crystal  case  theory  remark  result
the aqueous cleavage of the Si-O bond of Si(OSiH3)(OH)2-OH (a cluster model of SiO2) by F⁻ with NH4⁺  3 further explicit waters, etchant at 1 mol/L, its parts already together, associative path  PBE0-D3(BJ)/SMD//B3LYP-D4  this method missed its lab check  ΔG$_{RC}$ relative to isolated reactants (T = 25 °C) 4.9 kJ mol⁻¹; G$_{rel}$ of the 1st TS (forming Si–F bond, 25 °C, zero at separated reactants) 42.7 kJ mol⁻¹; Gibbs free energy of the first intermediate (adduct) relative to the separated reactants at 25 °C 24.4 kJ mol⁻¹; ΔG(TS2, 2 H transfers) vs. separated reactants at 25 °C 47.2 kJ mol⁻¹; Gibbs free energy change from the separated reactants to the second intermediate, an adduct, at 25 °C 48.9 kJ mol⁻¹; Gibbs free energy of TS3 (Si-O bond cleavage and H transfer) relative to the separated reactants at 25 °C 56.8 kJ mol⁻¹
aqueous cleavage of the Sn-O bond of Sn(OH)3-OIn(OH)2(H2O) (a cluster model of an oxide of In, Ga, Zn or Sn, such as IGZO or ITO) by H2O2 (keeping its O-O bond)  with 3 extra explicit water molecules and 1 M etchant, route where the new group first attaches to the metal  ωB97M-V/SMD//B3LYP-D4  this method missed its lab check; includes the metal's uptake of water; the metal may hold too few waters; forms with a further bridge, which can be much lower, were left out  ΔG$_{RC}$ relative to isolated reactants (T = 25 °C) -91.6 kJ mol⁻¹; ΔG at 25 °C from the separated reactants to the first transition state (Sn–O bond formation with hydrogen transfer) -70.9 kJ mol⁻¹; relative Gibbs energy ΔG of the intermediate (bond uncleaved, incoming non-water group bound to the metal, 25 °C, separated reactants as zero) -100.3 kJ mol⁻¹; Gibbs free energy of TS2 (Sn–O bond cleavage) relative to the separated reactants at 25 °C -46.5 kJ mol⁻¹; relative free energy of the product complex (PC) at 25 °C, with the sum of the isolated reactants set to zero -64.1 kJ mol⁻¹
neutral Cd–Se bond hydrolysis in Cd(OH)(H$_{2}$O)$_{2}$–SeH (CdSe cluster model) in water  neat H₂O, hydrolytic route, 3 added explicit H₂O  PBE0-D3(BJ)/SMD//B3LYP-D4  this method missed its lab check; includes the metal's uptake of water; the metal may hold too few waters  ΔG$_{RC}$ relative to isolated reactants (T = 25 °C) -13.0 kJ mol⁻¹; ΔG(separated reactants → TS) at 25 °C for Cd–Se rupture 50.7 kJ mol⁻¹; relative free energy of the product complex (PC) at 25 °C, with the sum of the isolated reactants set to zero 49.0 kJ mol⁻¹
HF$_{2}$⁻/NH$_{4}$⁺ attack on the Si–O bond of Si(NH$_{2}$)$_{2}$(OH)–OSiH$_{3}$ (SiON cluster model) in water  3 more waters included explicitly, 1 mol dm⁻³ etchant with its components already associated, proceeds associatively  r2SCAN-D4/SMD//B3LYP-D4  this method missed its lab check  ΔG$_{RC}$ relative to isolated reactants (T = 25 °C) -1.7 kJ mol⁻¹; G$_{rel}$ of the 1st TS (forming Si–F bond, 25 °C, zero at separated reactants) 23.4 kJ mol⁻¹; Gibbs free energy of the first intermediate (adduct) relative to the separated reactants at 25 °C -40.0 kJ mol⁻¹; ΔG of TS2 vs. separated reactants (H transfer, 25 °C) -10.0 kJ mol⁻¹; Gibbs free energy change from the separated reactants to the second intermediate, an adduct, at 25 °C -40.4 kJ mol⁻¹; TS3 free energy referenced to the free reactants (Si-F bond making, 25 °C) -19.5 kJ mol⁻¹
the aqueous cleavage of the Ge-Ge bond of Ge(OGeH3)2(GeH3)-GeH3 (a cluster model of germanium under its native oxide) by HF  3 further explicit waters, etchant at 1 mol/L, associative path  r2SCAN-D4/SMD//B3LYP-D4  this method missed its lab check  ΔG$_{RC}$ relative to isolated reactants (T = 25 °C) 13.3 kJ mol⁻¹; Gibbs free energy of the first transition state (Ge-F bond formation and 2 H transfers) relative to the separated reactants at 25 °C 58.7 kJ mol⁻¹; Gibbs free energy of the first intermediate (adduct) relative to the separated reactants at 25 °C 51.7 kJ mol⁻¹; Gibbs energy of the 2nd intermediate with respect to the infinitely separated reactants at 25 °C (bond ruptured, new group attached to the centre) 105.1 kJ mol⁻¹; free energy of the H-transfer transition state TS3 relative to the isolated reactants at 25 °C 102.1 kJ mol⁻¹; relative free energy of the product complex (PC) at 25 °C, with the sum of the isolated reactants set to zero 4.2 kJ mol⁻¹
F⁻-assisted H$_{2}$O$_{2}$ oxidation of the Si–H bond in Si(OH)$_{3}$-H in water  3 additional explicit water molecules, 1 M preassociated etchant, stepwise oxidation  ωB97M-V/SMD//B3LYP-D4  this method missed its lab check  ΔG$_{RC}$ relative to isolated reactants (T = 25 °C) 3.1 kJ mol⁻¹; Gibbs free energy of the first transition state (Si-O bond formation and 3 H transfers) relative to the separated reactants at 25 °C 79.7 kJ mol⁻¹; ΔG(INT) vs. separated reactants (adduct, 25 °C) 50.4 kJ mol⁻¹; relative free energy of the product complex (PC) at 25 °C, with the sum of the isolated reactants set to zero -443.7 kJ mol⁻¹
neutral In–N bond hydrolysis in InF$_{2}$(H$_{2}$O)–NHIn(OH)$_{2}$(H$_{2}$O) (InN cluster model) in water  neat H₂O, hydrolytic route, 3 added explicit H₂O  ωB97M-V/SMD//B3LYP-D4  this method missed its lab check; includes the metal's uptake of water; the metal may hold too few waters; forms with a further bridge, which can be much lower, were left out  ΔG$_{RC}$ relative to isolated reactants (T = 25 °C) -56.1 kJ mol⁻¹; G$_{rel}$(TS) referenced to separated reactants, In-N bond cleavage plus H transfer, 25 °C 12.5 kJ mol⁻¹; relative free energy of the product complex (PC) at 25 °C, with the sum of the isolated reactants set to zero -60.9 kJ mol⁻¹
reaction in water in which H$_{2}$O$_{2}$, acting with HCl, oxidizes the Ge–Si bond of GeH(OH)$_{2}$-SiH$_{3}$ (a molecular model of SiGe)  3 additional explicit water molecules, 1 M preassociated etchant, stepwise oxidation  PBE0-D3(BJ)/SMD//B3LYP-D4  this method missed its lab check  ΔG$_{RC}$ relative to isolated reactants (T = 25 °C) 4.2 kJ mol⁻¹; ΔG for forming the first intermediate from the separated reactants at 25 °C, prior to bond cleavage 52.3 kJ mol⁻¹; free energy of INT2 (bond broken, no replacement group bound) with respect to the isolated reactants at 25 °C 42.9 kJ mol⁻¹; TS3 Gibbs energy vs. free reactants (3 H transfers, 25 °C) 46.3 kJ mol⁻¹; I3 Gibbs energy relative to the reactant asymptote, bond broken with nothing substituted in its place, 25 °C 9.7 kJ mol⁻¹; Gibbs energy of the fourth transition state relative to the separated reactants (Ge-O forms, O-O breaks and 2 H transfers, 25 °C) 54.8 kJ/mol
oxidation of the Si-C bond of the cluster Si(OH)F$_{2}$-CH$_{2}$SiH$_{3}$, modelling SiC or SiCO, by aqueous CH₃COOOH  multistep oxidation in 1 M etchant with 3 extra explicit solvent waters  r2SCAN-D4/SMD//B3LYP-D4  this method missed its lab check  ΔG$_{RC}$ relative to isolated reactants (T = 25 °C) 14.9 kJ mol⁻¹; Gibbs free energy of the first intermediate (adduct) relative to the separated reactants at 25 °C 42.1 kJ mol⁻¹; G(TS2) − G(separated reactants) for the Si–O bond-forming and H-transfer step at 25 °C 67.3 kJ mol⁻¹; Gibbs free energy change from the separated reactants to the second intermediate, an adduct, at 25 °C 37.1 kJ mol⁻¹; Gibbs energy of the third transition state relative to the separated reactants (C-O forms, Si-C breaks and O-O breaks, 25 °C) 73.9 kJ/mol; relative free energy of the product complex (PC) at 25 °C, with the sum of the isolated reactants set to zero -291.0 kJ mol⁻¹
aqueous cleavage of the Si-O bond of SiF-O at a corner of the prism Si6O9, on the edge between its two triangles, whose other corners bear H (a cluster model of SiO2) by water (helped by H3PO4)  associative pathway, 3 additional explicit waters, etchant concentration 1 mol/L  r2SCAN-D4/SMD//B3LYP-D4  this method missed its lab check  ΔG$_{RC}$ relative to isolated reactants (T = 25 °C) 26.7 kJ mol⁻¹; G$_{rel}$ of the 1st TS (forming Si–O bond, 25 °C, zero at separated reactants) 51.6 kJ mol⁻¹; Gibbs free energy of the first intermediate (adduct) relative to the separated reactants at 25 °C 44.3 kJ mol⁻¹; ΔG of TS2 vs. separated reactants (H transfer, 25 °C) 44.8 kJ mol⁻¹; Gibbs free energy change from the separated reactants to the second intermediate, an adduct, at 25 °C 37.7 kJ mol⁻¹; TS3 free energy relative to infinitely separated reactants (Si–O scission with 2 H transfers, T = 25 °C) 59.2 kJ mol⁻¹
reaction in which H$_{2}$O$_{2}$ oxidizes the Si-Si bond of the silicon model cluster Si(SiH$_{3}$)F$_{2}$-SiH$_{3}$ in water  c(etchant) = 1 mol dm⁻³, one-step oxidation, no extra explicit water molecules  LC-ωPBE-D3(BJ)/SMD//B3LYP-D4  this method missed its lab check  ΔG$_{RC}$ relative to isolated reactants (T = 25 °C) 27.4 kJ mol⁻¹; relative free energy of the product complex (PC) at 25 °C, with the sum of the isolated reactants set to zero -522.0 kJ mol⁻¹
the aqueous cleavage of the Si-N bond of Si(CH3)3-NHSiH3 (a cluster model of SiCN) by HO2⁻ (keeping its O-O bond)  3 further explicit waters, etchant at 1 mol/L, direct path with no adduct  r2SCAN-D4/SMD//B3LYP-D4  this method missed its lab check  ΔG$_{RC}$ relative to isolated reactants (T = 25 °C) 20.6 kJ mol⁻¹; activation free energy with respect to the isolated reactants at 25 °C (Si–N scission with Si–O formation and H transfer) 74.1 kJ mol⁻¹; relative free energy of the product complex (PC) at 25 °C, with the sum of the isolated reactants set to zero -12.6 kJ mol⁻¹
attack of the F⁻ ion on Si(SiH$_{3}$)$_{3}$–Br (a cluster mimicking halogen-etched silicon) with Si–Br bond cleavage under aqueous conditions  no further explicit solvent waters, etchant at 1 M, direct pathway, no adduct  PBE0-D3(BJ)/SMD//B3LYP-D4  this method missed its lab check; with so few waters the separated reactants lie too high, so the etchant seems too reactive  ΔG$_{RC}$ relative to isolated reactants (T = 25 °C) 17.0 kJ mol⁻¹; relative free energy of the product complex (PC) at 25 °C, with the sum of the isolated reactants set to zero -109.2 kJ mol⁻¹
Hf–N bond breaking by OH⁻(aq) in the Hf(OH)$_{3}$-NHHf(OH)$_{3}$ cluster model of an oxidized Hf nitride surface  reactants plus 3 explicit H2O, etchant conc. 1 M, hydrolysis route  LC-ωPBE-D3(BJ)/SMD//B3LYP-D4  this method missed its lab check; includes the metal's uptake of water; the metal may hold too few waters; forms with a further bridge, which can be much lower, were left out  ΔG$_{RC}$ relative to isolated reactants (T = 25 °C) -208.0 kJ mol⁻¹; ΔG(separated reactants → TS) at 25 °C for Hf–N rupture -145.0 kJ mol⁻¹; relative free energy of the product complex (PC) at 25 °C, with the sum of the isolated reactants set to zero -231.1 kJ mol⁻¹
Si-Si bond cleavage by aqueous HF in the Si(OH)$_{3}$-Si(SiH$_{3}$)$_{2}$GeH$_{3}$ cluster model of SiGe  associative pathway, 3 additional explicit waters, etchant concentration 1 mol/L  r2SCAN-D4/SMD//B3LYP-D4  this method missed its lab check  ΔG$_{RC}$ relative to isolated reactants (T = 25 °C) 10.3 kJ mol⁻¹; G$_{rel}$ of the 1st TS (forming Si–F bond, 25 °C, zero at separated reactants) 44.9 kJ mol⁻¹; Gibbs free energy of the first intermediate (adduct) relative to the separated reactants at 25 °C 28.6 kJ mol⁻¹; free energy of the Si–Si cleavage transition state TS2 at 25 °C relative to the reactants at infinite separation 45.5 kJ mol⁻¹; Gibbs energy of the 2nd intermediate with respect to the infinitely separated reactants at 25 °C (bond ruptured, new group attached to the centre) 22.7 kJ mol⁻¹; relative free energy of the product complex (PC) at 25 °C, with the sum of the isolated reactants set to zero -94.2 kJ mol⁻¹
wet-chemical oxidation by H$_{2}$SO$_{5}$ of the Si-C bond of Si(OH)$_{2}$F-CH$_{2}$SiH$_{3}$, a molecular cluster representing SiC or SiCO, in water  3 additional explicit water molecules, 1 M preassociated etchant, stepwise oxidation  ωB97M-V/SMD//B3LYP-D4  this method missed its lab check  ΔG$_{RC}$ relative to isolated reactants (T = 25 °C) 19.7 kJ mol⁻¹; ΔG at 25 °C from the separated reactants to the first transition state (Si–O bond formation with hydrogen transfer) 69.8 kJ mol⁻¹; ΔG(INT) vs. separated reactants (adduct, 25 °C) 65.8 kJ mol⁻¹; relative free energy of the product complex (PC) at 25 °C, with the sum of the isolated reactants set to zero -296.4 kJ mol⁻¹
aqueous reaction Si(OH)$_{3}$-OSi(NH$_{2}$)$_{3}$ + H$_{3}$O⁺ (acid hydrolysis of the Si-O bond, silicon oxynitride cluster model)  associative pathway, 3 additional explicit waters, etchant concentration 1 mol/L  r2SCAN-D4/SMD//B3LYP-D4  this method missed its lab check  ΔG$_{RC}$ relative to isolated reactants (T = 25 °C) -28.8 kJ mol⁻¹; Gibbs free energy of the first transition state (Si-O bond formation and 2 H transfers) relative to the separated reactants at 25 °C 35.4 kJ mol⁻¹; ΔG(INT) vs. separated reactants (adduct, 25 °C) 25.7 kJ mol⁻¹; Gibbs free energy of TS2 (Si–O bond cleavage) relative to the separated reactants at 25 °C 67.9 kJ mol⁻¹; relative free energy of the product complex (PC) at 25 °C, with the sum of the isolated reactants set to zero -10.1 kJ mol⁻¹
reaction SiH$_{3}$-H + HF$_{2}$⁻ in water with NH$_{4}$⁺, breaking the Si-H bond  3 more waters included explicitly, 1 mol dm⁻³ etchant with its components already associated, proceeds associatively  PBE0-D3(BJ)/SMD//B3LYP-D4  this method missed its lab check  ΔG$_{RC}$ relative to isolated reactants (T = 25 °C) 23.7 kJ mol⁻¹; Gibbs free energy of the first transition state (Si-F bond formation and 2 H transfers) relative to the separated reactants at 25 °C 68.0 kJ mol⁻¹; ΔG(INT) vs. separated reactants (adduct, 25 °C) 61.4 kJ mol⁻¹; free energy of the second transition state (Si–H bond breaking and hydrogen transfer) with respect to the isolated reactants at 25 °C 67.0 kJ mol⁻¹; relative free energy of the product complex (PC) at 25 °C, with the sum of the isolated reactants set to zero -45.3 kJ mol⁻¹
aqueous oxidation of the Ge-H bond of GeH3-H by peracetic acid with HF  1 mol dm⁻³ preassociated etchant, 3 further water molecules treated explicitly, oxidation in one elementary step  PBE0-D3(BJ)/SMD//B3LYP-D4  this method missed its lab check  ΔG$_{RC}$ relative to isolated reactants (T = 25 °C) 20.5 kJ mol⁻¹; TS free energy vs. isolated reactants (Ge-O and H-O made, Ge-H and O-O broken, with H transfer) at 25 °C 104.4 kJ mol⁻¹; relative free energy of the product complex (PC) at 25 °C, with the sum of the isolated reactants set to zero -352.6 kJ mol⁻¹
aqueous Si-Cl bond breaking on post-halogen-etch Si (Si(SiH$_{3}$)$_{3}$-Cl cluster) with HF as the attacking species  associative pathway, 6 additional explicit waters, etchant concentration 1 mol/L  LC-ωPBE-D3(BJ)/SMD//B3LYP-D4  this method missed its lab check  ΔG$_{RC}$ relative to isolated reactants (T = 25 °C) 36.5 kJ mol⁻¹; ΔG(INT) vs. separated reactants (adduct, 25 °C) 11.9 kJ mol⁻¹; relative free energy of the product complex (PC) at 25 °C, with the sum of the isolated reactants set to zero -6.6 kJ mol⁻¹
H$_{3}$O⁺-assisted hydrolysis of In(OH)$_{2}$(H$_{2}$O)–NHIn(OH)$_{2}$(H$_{2}$O) (a cluster mimicking InN) at the In–N bond in water  reactants plus 3 explicit H2O, etchant conc. 1 M, hydrolysis route  ωB97M-V/SMD//B3LYP-D4  this method missed its lab check; includes the metal's uptake of water; the metal may hold too few waters; forms with a further bridge, which can be much lower, were left out  ΔG$_{RC}$ relative to isolated reactants (T = 25 °C) -86.0 kJ mol⁻¹; G$_{rel}$(TS) referenced to separated reactants, In-N bond cleavage plus H transfer, 25 °C -7.7 kJ mol⁻¹; relative free energy of the product complex (PC) at 25 °C, with the sum of the isolated reactants set to zero -98.5 kJ mol⁻¹
H$_{2}$SO$_{4}$-assisted hydrolysis of the Si-O bond of Si(OH)$_{3}$-OH in aqueous solution  3 more waters included explicitly, 1 mol dm⁻³ etchant with its components already associated, proceeds associatively  ωB97M-V/SMD//B3LYP-D4  this method missed its lab check  ΔG$_{RC}$ relative to isolated reactants (T = 25 °C) 16.5 kJ mol⁻¹; Gibbs free energy of the first intermediate (adduct) relative to the separated reactants at 25 °C 51.2 kJ mol⁻¹; Gibbs free energy change from the separated reactants to the second intermediate, an adduct, at 25 °C 56.5 kJ mol⁻¹; Gibbs free energy change from the isolated reactants to transition state 3 (silicon–oxygen bond scission) at 25 °C 60.5 kJ mol⁻¹; relative free energy of the product complex (PC) at 25 °C, with the sum of the isolated reactants set to zero 16.5 kJ mol⁻¹
wet-etch scission of the Si-O bond in the silicon oxynitride cluster Si(NH$_{2}$)$_{2}$(OH)-OSiH$_{3}$ by HF plus HCl  3 more waters included explicitly, 1 mol dm⁻³ etchant with its components already associated, proceeds associatively  PBE0-D3(BJ)/SMD//B3LYP-D4  this method missed its lab check  ΔG$_{RC}$ relative to isolated reactants (T = 25 °C) -29.2 kJ mol⁻¹; ΔG at 25 °C from the separated reactants to the first transition state (Si–F bond formation with hydrogen transfer) -5.2 kJ mol⁻¹; Gibbs free energy of the first intermediate (adduct) relative to the separated reactants at 25 °C -61.7 kJ mol⁻¹; Gibbs free energy change from the separated reactants to the second intermediate, an adduct, at 25 °C -43.3 kJ mol⁻¹; TS3 Gibbs energy vs. free reactants (3 H transfers, 25 °C) -43.5 kJ mol⁻¹; free energy of adduct intermediate IM3 with respect to the isolated reactants at 25 °C -98.4 kJ mol⁻¹
the aqueous cleavage of the Sc-O bond of Sc(OH)2(H2O)-OSi(OH)3 (a cluster model of a silicate of Sc) by H2O2 (keeping its O-O bond)  3 further explicit waters, etchant at 1 mol/L, a path on which the metal first binds the new group  PBE0-D3(BJ)/SMD//B3LYP-D4  this method missed its lab check; includes the metal's uptake of water; the metal may hold too few waters; forms with a further bridge, which can be much lower, were left out  ΔG$_{RC}$ relative to isolated reactants (T = 25 °C) -45.0 kJ mol⁻¹; G$_{rel}$ of the 1st TS (forming Sc–O bond, 25 °C, zero at separated reactants) -14.0 kJ mol⁻¹; relative Gibbs energy of intermediate 1 (bond intact, new group other than H2O on the metal center, 25 °C, separated reactants = 0) -32.5 kJ mol⁻¹; ΔG(TS2, 2 H transfers) vs. separated reactants at 25 °C -18.7 kJ mol⁻¹; relative free energy of the bond-intact second intermediate bearing a new non-aqua ligand on the metal (25 °C, sum of isolated reactants set to zero) -42.9 kJ mol⁻¹; TS3 Gibbs energy vs. free reactants (2 H transfers, 25 °C) -17.7 kJ mol⁻¹
aqueous cleavage of the Ge-H bond of Ge(GeH3)3-H (a cluster model of germanium) by acid hydrolysis with H3O⁺  microsolvated by 3 additional H2O, c(etchant) = 1 mol/L, direct path without an adduct  PBE0-D3(BJ)/SMD//B3LYP-D4  this method missed its lab check  ΔG$_{RC}$ relative to isolated reactants (T = 25 °C) 30.5 kJ mol⁻¹; Gibbs free energy of activation for Ge–O bond formation, Ge–H bond cleavage and 2 H transfers at 25 °C relative to the separated reactants 142.3 kJ mol⁻¹; relative free energy of the product complex (PC) at 25 °C, with the sum of the isolated reactants set to zero 34.1 kJ mol⁻¹
the aqueous cleavage of the Ge-Si bond of GeH(SiH3)(OH)-SiH3 (a cluster model of SiGe) by F⁻ with NH4⁺  3 further explicit waters, etchant at 1 mol/L, its parts already together, direct path with no adduct  LC-ωPBE-D3(BJ)/SMD//B3LYP-D4  this method missed its lab check  ΔG$_{RC}$ relative to isolated reactants (T = 25 °C) 26.2 kJ mol⁻¹; intermediate free energy referenced to the free reactants (bond broken, entering group bonded to the centre, 25 °C) 149.1 kJ mol⁻¹; ΔG of TS2 vs. separated reactants (H transfer, 25 °C) 146.2 kJ mol⁻¹; relative free energy of the product complex (PC) at 25 °C, with the sum of the isolated reactants set to zero 25.6 kJ mol⁻¹
reaction in water in which H$_{2}$O$_{2}$, acting with HCl, oxidizes the Ge–Si bond of GeH(SiH$_{3}$)(OH)-SiH$_{3}$ (a molecular model of SiGe)  3 additional explicit water molecules, 1 M preassociated etchant, stepwise oxidation  ωB97M-V/C-PCM//B3LYP-D4  this method missed its lab check  ΔG$_{RC}$ relative to isolated reactants (T = 25 °C) 11.1 kJ mol⁻¹; Gibbs free energy of the first transition state (Si-O bond formation and 2 H transfers) relative to the separated reactants at 25 °C 82.2 kJ mol⁻¹; ΔG for forming the first intermediate from the separated reactants at 25 °C, prior to bond cleavage 66.3 kJ mol⁻¹; Gibbs free energy of TS2 (Ge–Si bond cleavage) relative to the separated reactants at 25 °C 87.2 kJ mol⁻¹; free energy of INT2 (bond broken, no replacement group bound) with respect to the isolated reactants at 25 °C 43.7 kJ mol⁻¹; Gibbs energy of the third transition state relative to the separated reactants (Ge-O forms, O-O breaks and H transfer, 25 °C) 85.0 kJ/mol
the aqueous cleavage of the Si-Si bond of SiF2-Si on an edge of a ten-atom cage cut from silicon and capped with H, as on a (100) face (a cluster model of silicon) by OH⁻ with N(CH3)4⁺  3 further explicit waters, etchant at 1 mol/L, its parts already together, associative path  ωB97M-V/SMD//B3LYP-D4  this method missed its lab check  ΔG$_{RC}$ relative to isolated reactants (T = 25 °C) 26.6 kJ mol⁻¹; Gibbs free energy of the first intermediate (adduct) relative to the separated reactants at 25 °C -65.1 kJ mol⁻¹; free energy of the Si–Si cleavage transition state TS2 at 25 °C relative to the reactants at infinite separation -46.9 kJ mol⁻¹; Gibbs energy of the 2nd intermediate with respect to the infinitely separated reactants at 25 °C (bond ruptured, new group attached to the centre) -52.2 kJ mol⁻¹; free energy of the H-transfer transition state TS3 relative to the isolated reactants at 25 °C -49.4 kJ mol⁻¹; relative free energy of the product complex (PC) at 25 °C, with the sum of the isolated reactants set to zero -164.0 kJ mol⁻¹
aqueous Al-P scission with HBr as the etching species (AlCl₂(H₂O)-PH₂ cluster for AlP)  via initial addition of the incoming ligand to the metal, 1 M etchant as a preformed complex, 3 added explicit waters  PBE0-D3(BJ)/SMD//B3LYP-D4  this method missed its lab check; includes the metal's uptake of water; the metal may hold too few waters  ΔG$_{RC}$ relative to isolated reactants (T = 25 °C) 0.4 kJ mol⁻¹; free energy of activation for step 1 (hydrogen transfer) relative to the separate reactants at 25 °C 15.5 kJ mol⁻¹; G(INT1) − G(separated reactants), intact bond, metal with no new group other than water, 25 °C -78.4 kJ mol⁻¹; Gibbs free energy change ΔG on going from the separated reactants to the second TS (Al–Br bond formation) at 25 °C -35.2 kJ mol⁻¹; relative free energy of the bond-intact second intermediate bearing a new non-aqua ligand on the metal (25 °C, sum of isolated reactants set to zero) -52.3 kJ mol⁻¹; Gibbs free energy change from the isolated reactants to transition state 3 (aluminum–phosphorus bond scission) at 25 °C -44.6 kJ mol⁻¹
the aqueous cleavage of the Si-O bond of Si(OH)2-O in the ring Si(OH)2O(SiH2O)2 (a cluster model of strained SiO2) by water (helped by NH3)  3 further explicit waters, etchant at 1 mol/L, associative path  ωB97M-V/SMD//B3LYP-D4  this method missed its lab check  ΔG$_{RC}$ relative to isolated reactants (T = 25 °C) 19.4 kJ mol⁻¹; ΔG at 25 °C from the separated reactants to the first transition state (Si–O bond formation with hydrogen transfer) 50.0 kJ mol⁻¹; ΔG(INT) vs. separated reactants (adduct, 25 °C) 33.3 kJ mol⁻¹; Gibbs free energy of TS2 (Si–O bond cleavage) relative to the separated reactants at 25 °C 50.4 kJ mol⁻¹; relative free energy of the product complex (PC) at 25 °C, with the sum of the isolated reactants set to zero 9.9 kJ mol⁻¹
the aqueous cleavage of the Si-N bond of SiF3-NHSi(OH)3 (a cluster model of silicon nitride) by acid hydrolysis with H3O⁺  3 further explicit waters, etchant at 1 mol/L, associative path  r2SCAN-D4/SMD//B3LYP-D4  this method missed its lab check  ΔG$_{RC}$ relative to isolated reactants (T = 25 °C) 25.6 kJ mol⁻¹; G$_{rel}$ of the 1st TS (forming Si–O bond, 25 °C, zero at separated reactants) 49.9 kJ mol⁻¹; Gibbs free energy of the first intermediate (adduct) relative to the separated reactants at 25 °C 38.7 kJ mol⁻¹; ΔG of TS2 vs. separated reactants (H transfer, 25 °C) 43.7 kJ mol⁻¹; Gibbs free energy change from the separated reactants to the second intermediate, an adduct, at 25 °C 47.9 kJ mol⁻¹; free energy of the H-transfer transition state TS3 relative to the isolated reactants at 25 °C 42.0 kJ mol⁻¹
aqueous oxidation of the Si-H bond of SiH-H on an edge of a ten-atom cage cut from silicon and capped with H, as on a (100) face (a cluster model of silicon) by ClO⁻  multistep oxidation in 1 M etchant with 3 extra explicit solvent waters  ωB97M-V/C-PCM//B3LYP-D4  this method missed its lab check  ΔG$_{RC}$ relative to isolated reactants (T = 25 °C) 34.3 kJ mol⁻¹; ΔG(INT) vs. separated reactants (adduct, 25 °C) 42.7 kJ mol⁻¹; ΔG of TS2 relative to the separated reactants (H–O formation, Si–H and O–Cl cleavage, 25 °C) 88.8 kJ mol⁻¹; relative free energy of the product complex (PC) at 25 °C, with the sum of the isolated reactants set to zero -367.4 kJ mol⁻¹